tetragonal Lu5Ni2Ru4Y in I4/mmm, at 3 GPa; PBEsol; calculated energy band gap: 0.00 eV
CSe2 in Pbcn; LAK; calculated energy band gap: 2.22 eV
MgAgZn2Se4 in P1; LDA; calculated energy band gap: 0.00 eV
tetragonal La2Pt5Si2 in P4/mmm, on the lattice of Y2Pt5Si2; HSEsol; calculated energy band gap: 0.00 eV
rhombohedral Ge2Li in R-3m, +3% uniaxial strain along [0001]; HSE06; calculated energy band gap: 0.00 eV
3R-S2Ta, -1% biaxial strain in the (0001) plane; LDA; calculated energy band gap: 0.00 eV
orthorhombic Au2GeSe3 in Cmc21, +1.5% biaxial strain in the (100) plane, other dimensions held; HSE06+D3(BJ); calculated energy band gap: 1.68 eV
rhombohedral Ag2S3 in R-3m; HSE06+D3(BJ); calculated energy band gap: 0.00 eV
monoclinic Se5Te3V4 in Pm; r²SCAN; calculated energy band gap: 0.00 eV
monoclinic C8Si6TaV in Pm, +1.5% uniaxial strain along [100]; PBEsol; calculated energy band gap: 0.00 eV
orthorhombic Al2FeMn3Zn2 in Fmmm; r²SCAN; calculated energy band gap: 0.00 eV
orthorhombic MoRh8Ta in Cmmm; PBEsol; calculated energy band gap: 0.00 eV